First-principles data

When a Sc_i center in Si (charge +1, spin 1, about C3v symmetry, nucleus: Si with 4 Si at 2.31 to 2.44 Å and 1 Sc at 2.55 Å, 2.55 Å from the atom with the most spin) is calculated with DD-PBE0 on HSE06 geometries (remark: the ground state is unsure), the Voronoi spin population of the atom is 0.051 electrons.
We ran r²SCAN on HSE06 geometries on a C_Si-H_i pair in 4H-SiC (4H polytype, charge 0, spin 1/2, on the hexagonal site of Si, about Cs symmetry, nucleus: Si with 4 C at 1.88 to 1.94 Å, 3.05 Å from the atom with the most spin, mean of 2 alike) and found that its Voronoi spin population of the atom is 0.015 electrons.